## La3LuCo4Sn2 (Amm2)
DFT-PBEsol results
total magnetic moment per atom: 0.12 μB/atom

## Sr₈Sn₃GeP₈ (P1)
PET-OMat-S (machine-learned potential) results
lowest zone-center optical phonon frequency (negative if imaginary): 42.83 cm^-1

## rock salt quicklime (Fm3̄m), -1.2% uniaxial strain along [110]
PET-OMAD-S (machine-learned potential) results
elastic strain energy: 1.140 meV/atom
σ_uniaxial (tensile > 0): -2.229 GPa

## BaCo₆As₂ (P4/mmm), +1.6% biaxial strain in the (001) plane
DFT-r2SCAN results
total magnetic moment per atom: 1.11 μB/atom

## Mn7CuO8 (P4/mmm), on the lattice of Mg7CuO8
DFT-PBEsol results
shear sound speed (polycrystalline): 2.663 km/s
θD^el: 424.6 K

## RhAlCu2 (Pmm2), -2% biaxial strain in the (001) plane
LAK results
DOS near EF (about ±0.2 eV): 0.375 states/eV per atom

## TiTa2NbS8 (P2/m)
r2SCAN+D3(BJ) results
average distance from the Nb site to its 6 nearest neighbors: 2.477 Å

## RbKMg₂BiSb (Aem2)
DFT-HSE06 results
remark: doubtful: it includes the strain energy of another functional's geometry
total energy with respect to the Imm2-ordered phase: -0.097 meV/atom

## manganese(II) hexafluorotitanate (MnTiF₆) (P1̄)
HSE12s results
total magnetic moment per atom: 0.00 μB/atom

## Fe5Pt4Ni (P4/mmm), +1.5% uniaxial strain along [001]
DFT-PBEsol results
cell length a: 2.647 Å
c-axis length: 18.58 Å
mass per unit volume: 14.27 g/cm3
⟨dNN⟩: 2.604 Å
min. Fe–1NN distance: 2.505 Å
maximum first-shell bond length around iron: 2.673 Å

## Li₂EuGeS₄ (I4̄2m)
M05-2X results
maximum site-projected spin moment: 6.870 Bohr magnetons

## CoIrNi2Cu2 (C2/m)
MACE-MPA-0 (machine-learned potential) results
bulk modulus: 195 GPa

## CuGa₂PS₂ (I4̄m2)
DFT-r2SCAN results
mass per unit volume: 4.304 g/cm3
⟨dNN⟩: 2.311 Å
cell length a: 3.779 Å
c-axis length: 16.11 Å
average distance from the P site to its 4 nearest neighbors: 2.335 Å

## silver hexafluoroantimonate(V) (AgSbF₆) (Fm3̄m)
HSEsol results
computed energy band gap: 3.27 eV

## Ta₃Fe₂Cu (P4/mmm)
PBEsol+DMFT results
computed energy band gap: 0.00 eV

## C₁₈H₁₂N₂Se₂ (P1̄), at 6 GPa
DFT (LDA) results
DOS near EF (about ±0.4 eV): 0.056 states/eV per atom

## NbVSe₄ (Pm)
HSE06+D3(BJ) results
heat of formation: -0.93 eV/atom

## TiBi₂FeO₆ (R3̄)
PET-OMat-S (machine-learned potential) results
remark: without LO-TO splitting
ω_max(Γ): 644 cm^-1

## AgScSeS (R3m)
PET-OMAD-S (machine-learned potential) results
lowest zone-center optical phonon frequency (negative if imaginary): 44.09 cm^-1

## YAu₃O₆ (C2/m)
MACE-MPA-0+D3(BJ) (machine-learned potential) results
bulk modulus: 109 GPa

## ZnIn₄Sb₄S (R3m)
DFT-HSE06 results
remark: doubtful: it includes the strain energy of another functional's geometry
heat of formation: -0.27 eV/atom

## Co3AlCu3 (Imm2)
PET-OMat-S (machine-learned potential) results
Hill-averaged shear modulus GH: 58.84 GPa
VRH-averaged elastic modulus E: 156.6 GPa
νH: 0.331
vL (polycrystal): 5.399 km/s
shear sound speed (polycrystalline): 2.715 km/s
θD^el: 399.1 K

## Mn₂CP₂O₂ (C2/m)
DFT-HSE06 results
maximum site-projected spin moment: 3.996 Bohr magnetons

## LaRuAuGa₂ (P4/nmm)
DFT-HSE06 results
heat of formation: -0.59 eV/atom

## MgZnHg₂Te₄ (I4̄2m), +1% biaxial strain in the (001) plane
TPSSh results
computed direct band gap: 1.043 eV

## Pb₂Ti₃O₈ (C2/m)
HSE06+BSE results
589 nm refractive index with excitonic contributions included: 2.551

## Sr2ZrTiO6 (P4/mmm)
G0W0+BSE results
reflectance at 589 nm: 14.88 %
refractive index n (λ = 589 nm): 2.256

## C₂₂H₁₄N₂ (P2₁/c), at 4.5 GPa
HISS results
computed energy band gap: 2.73 eV

## Ta₈Ru₃Cd (P4/mmm)
MACE-MPA-0 (machine-learned potential) results
heat of formation: -0.14 eV/atom

## Nb₂MoO₈ (Cmm2), on the lattice of V2MoO8
DFT-r2SCAN results
effective mass of electrons: 0.91 m₀

## Li₂SiWO₆ (R3̄), R-3 order with 100% unlike pairs
revTPSS results
remark: doubtful: it includes the strain energy of another functional's geometry
heat of formation: -2.27 eV/atom

## MgCd₃Se₄ (C2/m), +3% uniaxial strain along [100], other dimensions held
DFT-HSE06 results
⟨dNN⟩: 2.816 Å
min. Cd–1NN distance: 2.831 Å
maximum first-shell bond length around cadmium: 2.882 Å